r2SCAN+rVV10 predicts that H$_2$S on the rutile SnO$_2$(110) facet, hydroxylated with 4.7 terminal and 4.7 bridging OH per nm² (coverage 0.78 per nm², intact) has a shortest donor-H-to-acceptor distance in S-H···O hydrogen bonds from the adsorbate of 2.07 Å and a maximum change in S–H bond length upon adsorption of 0.014 Å.